First-principles data

Q: What does r2SCAN+rVV10 give for the etch step *AlCl + HCl(g) → *AlCl-Cl + H (on 1 O) (HCl splitting its H-Cl bond; once the site has reacted with 1 HCl) on bare α-Al2O3(1-102) (1.22 nm² cell) (remark: not checked against measurements; other bonds change too)?
A: The reaction energy (from the separated reactants to the product) is -1.38 eV.

Q: What does rev-vdW-DF2 give for the reaction SiF3CH3* → CH3* + SiF3* on Si/Ti-terminated Ti5Si3(0001) (remark: not checked against measurements; the program warned about an electronic state)?
A: The reaction energy (each species adsorbed separately) is -1.00 eV.

Task: estimate the rev-vdW-DF2 result for the surface reaction C₂H₄_ads → CH₂CH_ads + H_ads on single-crystal Ir(100) (remark: not checked against measurements).
Answer: reaction energy (each species adsorbed separately) -0.41 eV

Q: What does HSE06-D3(BJ)//r2SCAN+rVV10 give for the etch step (*Si)3SiH + Br(g) → (*Si)3Si• + HBr(g) (Br• taking H) on H-Si(111) surface with each top Si atom singly terminated (1.15 nm² cell) (remark: not checked against measurements; the product is barely a minimum; without the halogen atom's spin-orbit coupling)?
A: The reaction energy (from the separated reactants to the adsorbed products, before desorption) is -0.83 eV.

Q: What does RPBE//rev-vdW-DF2 give for the reaction SiHCl3* → SiHCl2* + Cl* on Si-terminated MnP-type RhSi(011) (axes b < a < c) precovered with 20.2 Rh per nm² (1.58 nm² cell) (remark: not checked against measurements; an adsorbed state may be short-lived; it may split as it lands)?
A: The reaction energy (each species adsorbed separately) is -2.36 eV.

Task: estimate the optB88-vdW//rev-vdW-DF2 result for the reaction SiI3OCH(CH3)2* → CH3CH(CH3)O* + SiI3* on Si/Ti-terminated C54-TiSi2(131) (axes a < b < c) (remark: not checked against measurements; an adsorbate has partly split).
Answer: reaction energy (each species adsorbed separately) -0.97 eV

Task: estimate the optB88-vdW//rev-vdW-DF2 result for dissociation of adsorbed CH₃C(CH)CH₃ into CH₃C(C)CH₃* and H* on Al-terminated ZrAl₃(110) (D0₂₃ structure) (remark: not checked against measurements).
Answer: reaction energy (each species adsorbed separately) 0.25 eV

Q: What does optB88-vdW//rev-vdW-DF2 give for hfac formation from Hhfac* with H left on the surface (Hhfac* → hfac* + H*) on Rh(100) (Hhfac: hexafluoroacetylacetone (enol), hfac: hexafluoroacetylacetonate) (remark: not checked against measurements)?
A: The reaction energy (each species adsorbed separately) is 0.00 eV.

Q: What does RPBE//rev-vdW-DF2 give for SiF₄* dissociation into SiF₃* and F* on Si-terminated TaSi₂(101̄2) with 3.9 preadsorbed Cl atoms per nm² (1.53 nm² cell) (remark: not checked against measurements)?
A: The reaction energy (each species adsorbed separately) is 0.03 eV.

Q: What does rev-vdW-DF2//r2SCAN+rVV10 give for the ligand transfer F* + BCl3 → Cl* + BFCl2, which hands Cl to a top Zr atom (originally bonded to 5 F and 3 O; already with 1 Cl in place of as many F) on fluorinated (1̄11) facet of m-ZrO₂ carrying 18.0 F per square nanometre (1.33 nm² cell) (remark: not checked against measurements; a surface atom is also pulled from its site; the starting surface has a lower form; the surface is metastable, as it has a lower form)?
A: The reaction energy (from the separated reactants to the adsorbed products, before desorption) is -0.17 eV.

Task: estimate the r2SCAN+rVV10//rev-vdW-DF2 result for the Langmuir–Hinshelwood step Si₃H₈* + F* → SiH₃SiH₂SiH₂* + HF* on Si-terminated ZrSi₂(021) (axes c < a < b) (remark: not checked against measurements; an adsorbed state has a lower form, perhaps behind a barrier; a pose with a barely broken bond is lower).
Answer: reaction energy (each species adsorbed separately) 0.16 eV

Task: estimate the rev-vdW-DF2 result for CHC(C)NCCHN* → CHC(C)N* + CCHN* on Co/Si-terminated CoSi₂(110) (remark: not checked against measurements).
Answer: reaction energy (each species adsorbed separately) -1.05 eV